Computed values

At the PBEsol level, HfO4V [P-4m2, #115] shows a density of 8.166 g/cm³, a lattice constant a of 3.442 Å, a lattice constant c of 5.038 Å and a mean distance from the V site to its 4 nearest neighbours of 1.945 Å. According to optB86b-vdW, HfSi4Zr [F222, #22] has a volume of 16 Å³ per atom.